At the r2SCAN-D4/SMD//B3LYP-D4 level, aqueous Si-O scission with HF₂⁻ as the etching species (Si(OSiH₃)₂(OH)-OH cluster for SiO₂) (3 further explicit waters, etchant at 1 mol/L, associative path) (remark: this method missed its lab check; in ωB97M-V/SMD it lies below a neighboring minimum, so is no barrier from that side) shows a Gibbs energy of the third transition state relative to the separated reactants (Si-O breaks, 25 °C) of 23.8 kJ/mol.
According to LAK + Boltzmann transport with a constant mean free path, half-Heusler MgCuSb (r2SCAN structure) (remark: not checked against measurements) has a transverse orbital magnetoresistance Δρ/ρ (averaged over three axes, with field times mean free path at 100 T nm) of 2.2 %, a transverse orbital magnetoresistance Δρ/ρ (averaged over three axes, with field times mean free path at 1000 T nm) of 89 %, a longitudinal orbital magnetoresistance Δρ/ρ (averaged over three axes, with field times mean free path at 100 T nm) of 1.4 % and a longitudinal orbital magnetoresistance Δρ/ρ (averaged over three axes, with field times mean free path at 1000 T nm) of 22 %.
According to HSE06 on r2SCAN geometries, an O atom (bonded to 2 Ga and 1 Zn; to 3 Ga without the defect; 3.89 Å from the defect) at interstitial H (charge +1; as a hydroxyl; nearest metals Ga at 2.5 Å, Ga at 2.5 Å, Zn at 2.5 Å, Zn at 2.5 Å and Ga at 2.6 Å) in amorphous Ga-Zn-O with Ga:Zn = 5:1 (remark: such values missed their lab check; a learned potential made the glass; includes a lasting rearrangement of the glass; the sign means little, as η is near 1) has a quadrupole coupling C_Q of ¹⁷O of -5.10 MHz.
At the RPBE//rev-vdW-DF2 level, the reaction chain-C6* → 2 CCC* on Si-terminated tetragonal WSi2(112) (chain-C6: a chain of bare carbon atoms) (remark: not checked against measurements; the surface itself rearranges) shows a reaction energy (each species adsorbed separately) of 0.34 eV.
According to PBEsol on rescaled r2SCAN geometries, a single F atom inserted into amorphous MoN (mean over cells, without zero-point energy) (remark: not checked against measurements; a most stable site has a host atom moved to another place, and a lower one may have been missed; for H in metallic glasses such barriers are mostly above the measured ones; a learned potential made the glass) has an activation energy of diffusion of 2.68 eV.
According to r2SCAN+rVV10, a rearranged form of amorphous SiO2 with OH, after replacing 2.8 OH per nm² by F (1.45 nm² cell) (remark: one patch of a glass that a learned potential made) has a shift of the vacuum level from the unmodified surface (against the potential deep in the slab) of 0.65 eV.
According to r2SCAN+rVV10, a regular Si-O bond near the interface of Si4O5N2 on Si(001) (0.7 Å into the Si from interface 1, total charge 0, reaction: Si-O + H2 → Si-H + H-O) (remark: one path at one site in one model; not checked against measurements) has an energy of the initial state relative to the neutral site alone and H2 in the gas of 0.39 eV, an energy of the transition state relative to the neutral site alone and H2 in the gas of 1.62 eV and an energy of the final state relative to the neutral site alone and H2 in the gas of 0.40 eV.
At the LAK ΔSCF on r2SCAN geometries level, a Zn atom (neighbours O at 1.87, 1.96 and 2.06 Å; H at 1.65 Å; nearest metal Ga at 2.76 Å; 1.65 Å from the defect) at an O vacancy holding one H (charge +1; as H on metal; the missing O was bonded to 2 In and 2 Zn; nearest metals Zn at 1.7 Å, In at 2.3 Å, Zn at 2.4 Å, In at 2.8 Å and Zn at 4.3 Å) in amorphous InGaZnO4 of low density (5.24 g/cm³) (remark: not checked against measurements; a learned potential made the glass; includes a lasting rearrangement of the glass; without the cell's charged background, about 0.2 eV higher per unit of positive charge) shows a core-level Zn 2p binding-energy shift (relative to its element's mean in the defect-free film) of 0.43 eV.
At the DLPNO-CCSD(T)/CBS//B3LYP-D4 plus ωB97M-V/SMD solvation level, HF attack on cluster-modeled low-k organosilicate (Si(CH₃)(OH)₂-OSiH₃) in water with Si-O bond rupture (3 further explicit waters, etchant at 1 mol/L, associative path) (remark: this method missed its lab check) shows a Gibbs energy barrier at 25 °C (largest rise from the reactants or any minimum reached first) of 80.8 kJ/mol and a log10 of the Eyring rate per bond in s⁻¹ (25 °C, 1 mol/L of etchant) of -1.4.
According to CCSD(T)//ωB97X-D3(BJ), the gas-phase ion-pair formation e⁻ + CI2 → CI⁺ + I⁻ + e⁻ (remark: not checked against measurements) has a thermochemical threshold energy at 0 K of 7.48 eV.
At the r2SCAN+rVV10 level, single Pb adatom on a free-standing h-BN monolayer containing a single N vacancy (where it lands from above) shows a Bader charge of Pb of 0.14 e, a Hirshfeld moment of Pb of 0.47 μB, a net spin moment of 1 μB and a shortest Pb-B distance of 2.35 Å.
According to r2SCAN+rVV10, wurtzite-type AlN with magnesium substituted on 8.33% and silicon on 8.33% of the cation sites ((0001) film at -3% biaxial strain, one quasi-random Al40Mg4Si4N48 cell, single domain) (remark: not checked against measurements) has a piezoelectric constant e33 of 0.98 C/m², a piezoelectric constant e31 of -0.77 C/m², a piezoelectric constant e15 of -0.54 C/m² and a piezoelectric constant e31,f of a clamped film of -1.01 C/m².
According to PBEsol ΔSCF on r2SCAN+rVV10 geometries, an S atom (bonded to 2 H, and to 2 Rh of the surface) of intact adsorbed H2S on clean Rh(111) (coverage 1.01 per nm²) (remark: at best metastable, as a reacted form is lower) has a core-level S 2p3/2 binding energy (from the Fermi level, calibrated to one measured line) of 164.13 eV.
According to DFT-PBEsol, Ti-substituted Pca2₁ ZrO₂, 6.25% of cation sites ((111) film at +1% biaxial strain, one quasi-random Zr30Ti2O64 cell, single domain, axis 1 the long one and 3 along the polarization as counted from fluorite) (remark: not checked against measurements) has a piezoelectric constant e33 of -1.98 C/m², a piezoelectric constant e31 of -2.97 C/m², a piezoelectric constant e32 of -2.46 C/m², a piezoelectric constant e15 of -0.54 C/m² and a piezoelectric constant e24 of 0.68 C/m².
At the DFT-HSE06 level, the Si_N defect in wurtzite aluminum nitride in P6₃mc (charge +2, spin 3/2, about C3v symmetry, nucleus: N with 4 Al at 1.84 to 1.91 Å, 3.17 Å from the atom with the most spin, mean of 6 alike) shows an isotropic ¹⁴N hyperfine coupling a of 3.19 MHz, an axial ¹⁴N hyperfine coupling b (A∥ = a + 2b) of 1.24 MHz, a quadrupole coupling eQVzz/h of ¹⁴N of 0.22 MHz, a field-gradient asymmetry η of 0.75, a net spin on the atom (in its Voronoi cell) of 0.066 electrons and a net s spin on the atom (in its PAW sphere) of 0.004 electrons.
According to PBE0-D3(BJ)//ωB97X-D3(BJ), dissociative electron capture by gaseous NbF₅(C₂H₄) to give NbF₄(C₂H₄) + F⁻ (remark: not checked against measurements) has a thermochemical threshold energy at 0 K of 1.72 eV.
According to B2GP-PLYP-D3(BJ)//ωB97X-D3(BJ), the gas-phase dissociation CF3CH=CHCF3 → CF3CHCH + CF3 (parent molecule: (E)-1,1,1,4,4,4-hexafluoro-2-butene) (remark: not checked against measurements) has a bond dissociation energy at 0 K of 4.58 eV.
At the DFT-HSE06 level, the F_O defect in ordered Hf₀.₅Zr₀.₅O₂ in Pc (polar orthorhombic phase, Hf and Zr in alternate (001) planes, charge 0, spin 1/2, on the O site with 1 Hf and 2 Zr at a mean 2.11 Å, about C1 symmetry, nucleus: Zr with 6 O at 2.11 to 2.39 Å and 1 F at 2.20 Å, with the most spin) (remark: hardly checked against measurements for such a metal; much of the isotropic part may be the PAW potential's error; the isotropic part is numerically unsure by about 3 MHz; the orbital term is left out, and may be large; the isotropic part lacks core polarization) shows an isotropic ⁹¹Zr hyperfine coupling a of 88.7 MHz.
At the scalar-relativistic MP2 level, a neutral S atom interacting with a neutral Mo atom in vacuum (lowest electronic state found, relative to the separate atoms) (remark: not checked against measurements) shows an interaction energy (1.2 Å apart) of 43.22 eV, an interaction energy (1.3 Å apart) of 26.35 eV, an interaction energy (1.4 Å apart) of 15.14 eV, an interaction energy (1.5 Å apart) of 7.557 eV, an interaction energy (1.6 Å apart) of 2.743 eV and an interaction energy (2 Å apart) of -3.290 eV.
According to r2SCAN+rVV10, a cluster of 5 Au atoms on adsorbate-free tetragonal W₂N(001) isostructural with β-Mo₂N (lowest form found, unreacted with the surface) (remark: this method missed its lab check; the slab's magnetism may be an artefact; the surface is metastable, as it has a lower form) has a binding energy per atom against isolated adatoms (positive if bound) of 0.03 eV, an energy to detach one atom as an isolated adatom of 0.31 eV, an energy per atom relative to the bulk metal of -0.43 eV, a binding energy per atom against free atoms (positive if bound) of 4.25 eV and an energy to split into adsorbed clusters of 3 and 2 atoms of 1.67 eV.
According to DD-PBE0, one added water molecule (whole or as two hydroxyls) in amorphous In-Ga oxide (In:Ga = 1:2) (Fermi level at the conduction band minimum, against water vapour) (remark: a learned potential made the glass; not checked against measurements, and a related check on crystals missed; without dispersion) has a standard deviation over sites beside voids of the formation energy (charge 0, as two hydroxyls) of 0.50 eV and a standard deviation over sites beside voids of the formation energy (charge 0, as a whole molecule) of 0.32 eV.
At the ωB97X-D3(BJ) level, gaseous Mo(NtBu)2Br2⁻ (doublet, anion of: dibromobis(tert-butylimido)molybdenum) shows a N-Mo-N angle of 114 degrees.
According to DFT-HSE06, an O vacancy holding one H in amorphous In-Ga-Zn oxide (In:Ga:Zn = 1:2:1) (mean over 4 sites with 1 In + 1 Ga + 1 Zn around the site) (remark: a learned potential made the glass; not checked against measurements; in r2SCAN it would probably ionise first at some sites) has a lowest single-hop barrier (charge +1, from H on metal to a hydroxyl) of 1.41 eV.
According to ωB97M-V//ωB97X-D3(BJ), the gas-phase ion-pair formation e⁻ + SeH(NEtMe) → Se(NEtMe)⁺ + H⁻ + e⁻ (remark: not checked against measurements) has a thermochemical threshold energy at 0 K of 9.57 eV.
At the DFT-PBEsol level, polar orthorhombic (Pca21) HfO2 with Al on 12.5% of the cation sites and compensating vacancies on 3.12% of the O sites, with the dopants clustered on neighbouring sites (stress-free, Hf28Al4O62 cell) (remark: not checked against measurements) shows a lattice constant a of 5.227 Å, a lattice constant b of 4.975 Å and a lattice constant c of 5.022 Å.
According to DFT-r2SCAN, a Zn atom (bonded to 4 O at 1.92 to 2.01 Å) in amorphous In-Ga-Zn-O (In:Ga:Zn = 1:3:6) (defect-free, quenched sample 4) (remark: such values missed their lab check; a learned potential made the glass) has a quadrupole coupling C_Q of ⁶⁷Zn of -16.3 MHz and a field-gradient asymmetry η of 0.52.
At the r2SCAN+rVV10 level, layered hexagonal (held flat) AlN with O on 6.25% of the anion sites and compensating vacancies on 2.08% of the cation sites (stress-free, Al47N45O3 cell) shows an effective coordination number of Al of 4.7, a mean bond length of Al of 1.939 Å, an effective coordination number of N of 4.7, a mean bond length of N of 1.942 Å, an effective coordination number of O of 3.5 and a mean bond length of O of 1.896 Å.
At the rev-vdW-DF2 level, Pt₂Al₃ in P-3m1 shows a shortest Al-Al distance of 2.883 Å, a shortest Al-Pt distance of 2.505 Å and a shortest Pt-Pt distance of 3.004 Å.
According to rev-vdW-DF2, an adlayer of atomic Ir on Si-terminated IrSi(011) (axes b < a < c) (1.57 nm² cell) (remark: not checked against measurements; the surface itself rearranges; lies above a mixture of thinner and denser layers in rev-vdW-DF2; may be far too high, as forms that rebuild the surface were set aside) has a mean formation energy per adsorbate (10.2 per nm², against Ir(s)) of 0.78 eV and a mean formation energy per adsorbate (12.7 per nm², against Ir(s)) of 0.69 eV.
According to ωB97M-V/SMD//B3LYP-D4 with 12 explicit outer waters and a learned potential's vibrations, the aqueous conversion of [TaO(C2H4NO2)(OH)2(H2O)] (octahedral, singlet, ligand bound by 1 amine N and 1 carboxyl O) to [Ta(C2H5NO2)(OH)5] (octahedral, singlet, ligand bound by 1 carboxyl O, protonated at amine N) (balanced by liquid water; ligand, in any protonation state: glycinate) (remark: not checked against measurements; unsure by about 10 kJ/mol) has a standard Gibbs energy change at 25 °C of 18.0 kJ/mol.
According to transition-state theory on HSE06-D3(BJ)//r2SCAN+rVV10, the reaction O-H* + HfCl4 → O-HfCl3* + HCl (first ligand exchange) on hydroxylated MgO(111) with 13.1 μ-OH per nm² (0.91 nm² cell) (remark: r2SCAN+rVV10 missed its lab check on barriers) has a log10 of the rate constant of crossing the barrier in s⁻¹ (from the adsorbed state, 100 °C) of 7.3, a log10 of the rate constant of crossing the barrier in s⁻¹ (from the adsorbed state, 200 °C) of 8.5, a log10 of the rate constant of crossing the barrier in s⁻¹ (from the adsorbed state, 300 °C) of 9.3 and a log10 of the rate constant of crossing the barrier in s⁻¹ (from the adsorbed state, 400 °C) of 9.9.
At the transition-state theory on r2SCAN+rVV10 level, the reaction Ru(EtCp)2 → Ru(EtCp)* + EtCp* (Ru(EtCp)2 = bis(ethylcyclopentadienyl)ruthenium) at a full inhibitor layer of aniline (bound by aniline → C6H6N* + ½ H2; 2.6 per nm²) on clean Mo(110) (1.54 nm² cell, gas at 10 Pa) (remark: not checked against measurements; from a constrained structure, not a true saddle; with estimated vibrations) shows a log10 of the prefactor of the reaction from the adsorbed state in s⁻¹ (250 °C) of 12.9 and a log10 of the rate constant of the reaction from the adsorbed state in s⁻¹ (250 °C) of -51.7.